Calculated properties

crystal	case	functional	remark	core-level N 1s binding-energy shift (relative to N bonded to 2 C and Mo in gaseous Mo(NtBu)2(NMe2)2) [eV]	initial-state part of the N 1s shift (relative to N bonded to 2 C and Mo in gaseous Mo(NtBu)2(NMe2)2) [eV]	final-state (screening) part of the N 1s shift (relative to N bonded to 2 C and Mo in gaseous Mo(NtBu)2(NMe2)2) [eV]
a-SiO2 functionalized with OH at 4.1 groups/nm²	N atom (in C12H31MoN4; bonded to 2 C and Mo) of reacted Mo(NtBu)2(NMe2)2 (turned into C12H31MoN4 (with H from the slab, on O)), adsorbed at an areal density of 0.34/nm²	r²SCAN ΔSCF on r²SCAN+rVV10 geometries	not checked against measurements; one small patch, and a learned potential made the glass; the surface is metastable, as it has a lower form; other products may be lower	-0.04	0.60	-0.64